Computed values

TlH₅P₂O₈ [C2/c, no. 15]; r2SCAN; Vzz at the Tl nucleus: -7.83 ×10²¹ V/m²; EFG asymmetry (Tl): 0.73; Vzz at the P nucleus: 2.35 ×10²¹ V/m²; EFG asymmetry (P): 0.92